Simulation summary

Within GGA-PBEsol, tetragonal In3PAs2 (I-4m2) is found to have a bulk modulus K of 59 GPa.
C2HgN2 (I-42d) (+1.5% shear strain between [110] and [001]) was studied in optB88-vdW, where its average electron effective mass equals 1.39 m0.